Compound	Symmetry	Case	Method	Remark	Result
Ti2TaMo2(0001) surface	R-3m	13.9 Å film	r2SCAN+SOC	-	work function φ 3.61 eV
Ni35Si	P-6m2	-	PBEsol+DMFT	-	largest local d moment surviving at long times in the paramagnet 0.334 Bohr magnetons; maximum equal-time d-shell moment 1.044 Bohr magnetons
HfNb2WN4	P-6m2	-	PET-OMat-S (machine-learned potential)	-	G_VRH 160.6 GPa; Young's modulus (Voigt–Reuss–Hill average) 412.8 GPa; C11 530.2 GPa; C12 220.2 GPa; C13 208.4 GPa; C33 545.6 GPa
NbO2I	-	point defect Br_{I} in a sheet, 25% Br	GGA-PBEsol	doubtful	electron affinity 5.13 eV
hexagonal MgB2	-	point defect Bi_{Mg}, 6.25% Bi	HSE	-	near-Fermi-level density of states (DOS, window half-width ≈ 0.4 eV) 0.169 states/eV per atom
Zr4AuN3	P6_3/mmc	neutral point defect V_{N} (site 2 of 2), 48-atom cell	r²SCAN	-	mean outward relaxation of the nearest neighbours around the defect 0.073 Å; maximum host-atom displacement 0.088 Å
TaW3S2Se6	P-6m2	neutral point defect S_{Se} (site 2 of 3), 48-atom cell, from the pure elements	r²SCAN	doubtful: it includes the strain energy of another functional's geometry	formation energy E_f -0.47 eV
Ba3Al2GeSi(100) surface	Imm2	10.7 Å film	HSE	-	work function φ 3.00 eV
Ir8Rh	-	(100) film, about 8 Å thick ({110} on the underlying cubic axes), with Au for the outermost Ir	PBEsol+DMFT	-	largest local d moment surviving at long times in the paramagnet 0.151 Bohr magnetons; maximum equal-time d-shell moment 1.270 Bohr magnetons; quasiparticle mass renormalization 1.032
double perovskite Sr2AlTaO6	Fm-3m	Bi substituting for Sr, 1 in 8	r2SCAN+rVV10	-	cell spin magnetic moment 1 Bohr magnetons; largest atomic spin magnetic moment 0.317 Bohr magnetons
Ti2Si(10-10) surface	P6_3/mmc	3.8 Å film	DFT-LDA	doubtful: it includes the strain energy of another functional's geometry	E_surf 2.58 J/m²
La3Co2Ni4	C2/m	-	r2SCAN+rVV10	-	formation energy -0.09 eV atom⁻¹
CrRh2	-	(001) film, about 11 Å thick, with W for the outermost Cr	HSE	-	work function φ 5.04 eV
ScSeS(100) surface	P-1	11.2 Å film	SevenNet-0 (machine-learned potential)	-	E_surf 0.58 J/m²
WMo3S2Te6	Cm	-	rVV10	-	theoretical widest DOS gap near the Fermi level E_F 0.419 eV; theoretical E_gap (HOMO-LUMO) 0.419 eV
monoclinic double perovskite Sr2CaMoO6	-	point defect Lu_{Sr}, 1 in 8	SOGGA11	doubtful	cell spin magnetic moment 0.212 Bohr magnetons; largest atomic spin magnetic moment 0.071 Bohr magnetons
Sr2Nb2O7	C2/m	neutral point defect V_{Nb}, 33-atom cell, from the pure elements	DFT-LDA	doubtful: it includes the strain energy of another functional's geometry	formation energy E_f 14.60 eV
Sn2Ge3SSe4	Cm	point defect Al_{Sn} (next to 6 Se), 1 in 6	PET-OMAD-S (machine-learned potential)	-	energy of substitution -0.19 eV
GaAlS3	R32	neutral point defect V_{Ga}, 40-atom cell, from the pure elements	rSCAN	doubtful: it includes the strain energy of another functional's geometry	formation energy E_f 5.14 eV
Lu2CCl2	R-3m	sheet, 1 layer	TM	-	ionisation energy 5.69 eV
HfZr4Se7Te3	P3m1	neutral point defect Hf_{Zr} (site 2 of 4), 45-atom cell	HSE06+D3(BJ)	-	near-Fermi-level density of states (DOS, window half-width ≈ 0.4 eV) 0.137 states/eV per atom
Ta3W3C2N4	P3m1	point defect Cl_{N} (site 3 of 4), 1 in 16	r2SCAN+rVV10	-	energy of substitution 6.20 eV
Cu4GaP10	R3m	neutral point defect V_{Cu} (6-fold site), 30-atom cell	HSE	-	near-Fermi-level density of states (DOS, window half-width ≈ 0.4 eV) 0.304 states/eV per atom
Mg2Rh5B2Ge	P4/mbm	Ga substituting for Ge, 1 in 4	SG4	doubtful: it includes the strain energy of another functional's geometry	energy of substitution -0.13 eV